When AgNTeTh [P4/nmm, tetragonal] (gap: HSE06, wavelength: 795, thickness: 500) is calculated with r2SCAN with independent particles and HSE06's gap, at long wavelengths, the long-wave refractive index by independent particles is 3.02 and the long-wave birefringence by independent particles is 0.089. When O₃Sc₄ [I4/mmm, tetragonal] (spin-paired calculation) is calculated with r2SCAN meta-GGA, the formation energy is -2.7 eV per atom.